formula; case; method; remark; N 1s binding energy (referenced to the vacuum level of the adsorbate-free surface, calibrated to one measured line) [eV]; nitrogen 1s core-electron binding energy shift (ΔCEBE) from the same level in the substrate [eV]; initial-state contribution to the N 1s core-level shift relative to the substrate peak [eV]; final-state contribution to the N 1s core-level shift relative to the substrate peak [eV]
bare AlN(10-10); "surface N atom (bonded to 3 Al, and to Ti of the adsorbate; 0.2 Å above the adsorbate-free surface's top heavy atom) beside the adsorbed product of the step Ti(NMe2)4 → Ti(NMe2)3* + NMe2*, coverage 1.08 per nm²"; r2SCAN ΔSCF on r2SCAN+rVV10 geometries; "its lab check passed, but had no case like this; the product may have lower forms"; 401.43; 0.32; 0.83; -0.51